carbon (C) (space group Fd-3m, cubic), C_i center, charge +1, spin 1/2, about D2 symmetry, nucleus: C with 3 C at 1.28 to 1.41 Å, part of the defect and with the most spin, mean of 2 alike
functional: DD-PBE0 on HSE06 geometries
isotropic ¹³C hyperfine coupling constant: 31.0 MHz
b(¹³C) (where A∥ = a + 2b): 43.0 MHz
spin density integrated over the atom's Voronoi cell: 0.345 electrons

4H-silicon carbide, H_i–V_Si center, 4H polytype, charge 0, spin 3/2, on the hexagonal site of Si, about C3v symmetry, nucleus: C with 4 Si at 1.88 to 1.89 Å, 2.91 Å from the atom with the most spin, mean of 3 alike
functional: DD-PBE0 on HSE06 geometries
remark: a state with opposed spins is lower; not HSE06's ground state
isotropic ¹³C hyperfine coupling constant: 5.33 MHz
b(¹³C) (where A∥ = a + 2b): 1.66 MHz
spin density integrated over the atom's Voronoi cell: 0.044 electrons

α-quartz silica (space group P3_221, trigonal), C_O center, charge 0, spin 1, about C1 symmetry, nucleus: C with 2 Si at 1.79 Å, part of the defect and with the most spin
functional: DFT-HSE06
isotropic ¹³C hyperfine coupling constant: 99.8 MHz
b(¹³C) (where A∥ = a + 2b): -36.9 MHz
spin density integrated over the atom's Voronoi cell: 1.700 electrons
s-orbital spin population in the atom's PAW sphere: 0.057 electrons
PAW-sphere p spin population of the atom: 0.803 electrons

silicon (Si), C_i–Au_Si center, charge 0, spin 3/2, about Cs symmetry, nucleus: C with 3 Si at 1.81 to 1.83 Å, part of the defect and with the most spin
functional: DD-PBE0 on HSE06 geometries
remark: a state with opposed spins is lower; the ground state is unsure
isotropic ¹³C hyperfine coupling constant: 14.4 MHz
b(¹³C) (where A∥ = a + 2b): 14.7 MHz
spin density integrated over the atom's Voronoi cell: 0.527 electrons